Crystal	Symmetry	Method	Calculated onset above band gap [eV]	Onset of direct absorption at 10 per μm [eV]	Direct absorption at 589 nm [per μm]	Efficiency of an ideal solar cell 0.5 μm thick by direct absorption [%]
monoclinic Fe2MnI8	C2/m	r²SCAN+U+rVV10 shifted to the HSE06 gap	0.06	2.30	1.5	19.5
monoclinic NpCu2Sr2Se5	C2/m	r²SCAN+rVV10 shifted to the HSE06 gap	0.12	1.87	12	29.6
rhombohedral TaK3Po3Se	R3m	r²SCAN shifted to the HSE06 gap + spin-orbit coupling	0.03	1.94	13	31.7
monoclinic SnAl2GaSe6	C2/c	r²SCAN+rVV10 shifted to the HSE06 gap	0.16	0.69	8.1	6.8
Al2GeSe4	Cccm	r²SCAN shifted to the HSE06 gap	0.22	2.59	0.00	13.7
monoclinic EuNa4Ge2S6	C2	r²SCAN shifted to the HSE06 gap	0.07	2.83	0.00	10.3
BiCu2AlS4	I-42m	r²SCAN shifted to the HSE06 gap + spin-orbit coupling	0.49	1.76	20	17.3
monoclinic TlSbP2S6	P21	r²SCAN+rVV10 shifted to the HSE06 gap	0.23	3.03	0.00	6.3